compound	symmetry	case	theory	remark	result
tetragonal RhCo2Ni	I4/mmm	(100) slab, 5.4 Å film	PBEsol	-	net spin moment 1.4 μB/atom
tetragonal MgHfTi2C	P4/mmm	neutral Va(Ti), 30-atom cell, from the pure elements	PET-MAD-S 1.6 (machine-learned potential)	-	formation energy E_f 3.5 eV
monoclinic NiSn6Bi	C2/m	(110) slab, 17.1 Å film	r²SCAN	-	surface energy σ 0.5 J/m²
orthorhombic BaSn2O3	Cmcm	-	r²SCAN	-	directional harmonic mean hole mass ⟨1/mh*⟩⁻¹ 0.349 mₑ
trigonal Li3CeSb2	P-3m1	(10-10) slab, 11.8 Å film	HSE06	-	net spin moment 0.2 μB/atom
monoclinic LaAlTa2O8	Cm	neutral Va(Ta) (site 1 of 2), 24-atom cell, from the pure elements	PBEsol	doubtful	formation energy E_f 14.7 eV
tetragonal Cd4FeOSe4	I-4	(100) slab, 9.1 Å film	r²SCAN+rVV10	-	net spin moment 0.4 μB/atom
trigonal ordered Zr0.5Ti1.5CS	P3m1	neutral C(S) (next to 6 Ti), 32-atom cell, from the pure elements	PBEsol	doubtful	formation energy E_f 3.5 eV
RbScCr2O8	C2/m	S substituting for O (site 1 of 3), 1 in 24	r²SCAN	-	unit cell dimension a 9.350 Å; b-axis length 5.593 Å; c-axis length 8.043 Å; mean nearest-neighbor distance dNN of the dopant site 2.040 Å; per-atom volume change ΔV/V0 2.540 %
tetragonal BeCu2Br4	I-42m	(100) slab, 11.2 Å film	SCAN+rVV10	-	EA 3.3 eV
monoclinic Ba2HgAsSb	P2_1/m	(010) slab, 4.7 Å film	PBEsol	-	EA 2.6 eV
Cu2InGaSe4	I-42m	-	optB88-vdW	-	computed gap between the highest occupied and lowest unoccupied levels 0.000 eV
hexagonal LaPdPb	P-62m	(10-10) slab, 13.4 Å film	r²SCAN+rVV10	-	electronic density of states near the Fermi level (within about 0.2 eV) 0.506 states/eV per atom
Ga3AlN4	R3m	C substituting for N (site 4 of 4), 1 in 16	r²SCAN	-	net spin magnetic moment per cell 0.961 Bohr magnetons; largest single-site spin moment (m_max) 0.374 Bohr magnetons
orthorhombic IrPd	Fddd	-	r²SCAN+SOC	-	computed VBM–CBM gap 0.0 eV
Zr4NiSn	P4/mcc	neutral Ni vacancy, 24-atom cell	PBEsol	-	electronic density of states near the Fermi level (within about 0.4 eV) 1.167 states/eV per atom
trigonal LiBaInCl6	P312	-	HISS	doubtful	directional harmonic mean hole mass ⟨1/mh*⟩⁻¹ 2.908 mₑ
hexagonal ZrCrAlC	P-6m2	(11-20) slab, 7.7 Å film	r²SCAN	doubtful: it includes the strain energy of another functional's geometry	surface energy σ 1.9 J/m²
trigonal Ca2MnI6	P-31m	-	r²SCAN+rVV10	doubtful	directional harmonic mean hole mass ⟨1/mh*⟩⁻¹ 1.084 mₑ
trigonal Tl2Po	P3	Sb(Po) (site 1 of 3), 11.1% Sb	LDA	-	computed gap between the highest occupied and lowest unoccupied levels 0.000 eV
Sc5As3	P63/mcm	neutral Sc vacancy (8-fold site), 48-atom cell, Sc-rich	PBEsol	-	formation energy E_f 1.1 eV
cubic ScRhNi4	F-43m	neutral Sc(Rh), 24-atom cell	LDA	-	electronic density of states near the Fermi level (within about 0.4 eV) 1.308 states/eV per atom; net spin magnetic moment per cell 0.001 Bohr magnetons; largest single-site spin moment (m_max) 0.000 Bohr magnetons
tetragonal Ta2Pd3	I4/mmm	Nb(Ta), 1 in 10	HSE06	-	substitution energy 0.0 eV
Sn3TeSeS4	-	sheet	r²SCAN	doubtful	ionisation energy 6.3 eV
orthorhombic ordered Cd0.6Zn0.4S0.6Se0.4	Imm2	(100) slab, 4.0 Å film	HISS	-	ionisation energy 6.5 eV
monoclinic CaSn2Br6	C2/m	-	HSE06	doubtful	directional harmonic mean hole mass ⟨1/mh*⟩⁻¹ 0.846 mₑ
tetragonal Mg12Sc	I4/mmm	Zn(Mg) (10-fold site), 8.33% Zn	HSEsol	-	electronic density of states near the Fermi level (within about 0.4 eV) 0.372 states/eV per atom
MoSSe	Pnnm	-	PBEsol+DMFT	-	largest persistent d-electron local moment in the paramagnet 0.000 Bohr magnetons; maximum short-time (τ = 0) d-shell moment 1.733 Bohr magnetons
tetragonal ordered Mo0.5W2.5Si	P-4m2	-	r²SCAN-L	-	E_form 0.0 eV per atom
trigonal SnP2O6F2	P-3	-	LDA	-	incompressibility 44 GPa
orthorhombic ordered MgS0.2Se0.8	Imm2	-	HSE06	-	computed VBM–CBM gap 3.6 eV
tetragonal Ti4SiBi2	I4/mcm	(101) slab, 8.9 Å film	optB88-vdW	-	electronic density of states near the Fermi level (within about 0.2 eV) 1.221 states/eV per atom